DFT results

formula, system, method, remark, result
the reaction SiHCl3* → SiHCl2* + Cl* on Si-terminated CoSi2(111) precovered with 3.6 CO per nm², 1.12 nm² cell, r2SCAN+rVV10//rev-vdW-DF2, the same calculation in rev-vdW-DF2 missed its lab check on clean surfaces' barriers, "activation barrier from the adsorbed reactant 1.54 eV; reverse activation barrier from the separately adsorbed products 1.97 eV; energy of the transition state relative to the gas-phase reactant 1.05 eV; energy of the transition state less that on the clean surface, both relative to the gas 0.46 eV"
"step CH3NC(CH2)NCH2* → CH3NC(CH2)N* + CH2* on the θ phase of CuAl2, (101) facet, Al/Cu-terminated", -, r2SCAN+rVV10//rev-vdW-DF2, the same calculation in rev-vdW-DF2 missed its lab check, activation barrier from the adsorbed reactant 1.24 eV
reaction Rh(hfac)(CO)2* → Rh(CO)2* + hfac* on Rh(211) precovered with 5.6 NH per nm², "1.78 nm² cell, hfac: hexafluoroacetylacetonate", rev-vdW-DF2, this method missed its lab check on clean surfaces' barriers; a lower path may have been missed; DFT didn't follow the whole path, activation barrier from the adsorbed reactant 0.77 eV; energy of the transition state relative to the gas-phase reactant -1.83 eV
WCl6* → WCl5* + Cl* over Si-terminated tetragonal WSi2(112) in the presence of 3.2 N(CH3)2 per nm², A = 1.24 nm², RPBE//rev-vdW-DF2, it may split as it lands; the top lies below the separated reactants or products, activation barrier from the adsorbed reactant -0.03 eV
"dissociation of adsorbed SiH2Cl2 into adsorbed SiH2Cl and Cl on the Br-covered, Si-terminated Mo3Si(110) surface (7.4 Br nm⁻²)", A = 1.35 nm², r2SCAN+rVV10//rev-vdW-DF2, the same calculation in rev-vdW-DF2 missed its lab check on clean surfaces' barriers, activation barrier from the adsorbed reactant 2.36 eV; reverse activation barrier from the separately adsorbed products 1.11 eV; energy of the transition state relative to the gas-phase reactant 2.02 eV
the reaction Ir(cod)(Cp)* → Ir(cod)* + (Cp)* on Ir(111) precovered with 1.2 (Cp) per nm², "1.61 nm² cell, cod: 1,5-cyclooctadiene", rev-vdW-DF2, this method missed its lab check on clean surfaces' barriers; DFT didn't follow the whole path, activation barrier from the adsorbed reactant 1.11 eV
the reaction SiBr2I2* → SiBr2I* + I* on Mo/Si-terminated tetragonal MoSi2(110), -, optB88-vdW//rev-vdW-DF2, "the same calculation in rev-vdW-DF2 missed its lab check; the barrier may be too low, as DFT didn't follow the whole path", activation barrier from the adsorbed reactant 0.28 eV; energy of the transition state relative to the gas-phase reactant -2.72 eV
CH* ⟶ C* + H* on NiAl(100) with Al termination, -, optB88-vdW//rev-vdW-DF2, the same calculation in rev-vdW-DF2 missed its lab check, activation barrier from the adsorbed reactant 1.49 eV
formation of CH3C(CH3)OH* and H* from CH3CH(CH3)OH* on the Ru(0001) slab with Cp preadsorbed at a surface density of 1.9 nm⁻², A = 1.59 nm², r2SCAN+rVV10//rev-vdW-DF2, the same calculation in rev-vdW-DF2 missed its lab check on clean surfaces' barriers, activation barrier from the adsorbed reactant 0.95 eV
*Hf(NH)Br4 → *Hf(NH)Br3 + *Br on the Hf/N-terminated HfN(100) facet, -, optB88-vdW//rev-vdW-DF2, the same calculation in rev-vdW-DF2 missed its lab check, activation barrier from the adsorbed reactant 0.37 eV
the reaction Al(hfac)I2* → Al(hfac)I* + I* on Al/Cu-terminated η2-CuAl(001) (axes b < c < a), hfac: hexafluoroacetylacetonate, rev-vdW-DF2, this method missed its lab check, activation barrier from the adsorbed reactant 0.02 eV; energy of the transition state relative to the gas-phase reactant -2.92 eV
decomposition of surface-bound H2 to 2 surface-bound hydrogen atoms on Mo(321) already carrying 6.3 I per nm², A = 1.11 nm², RPBE//rev-vdW-DF2, an adsorbed state may be short-lived; getting through the layer probably has a higher barrier; the saddle is mainly another motion than the bond's breaking, activation barrier from the adsorbed reactant 0.24 eV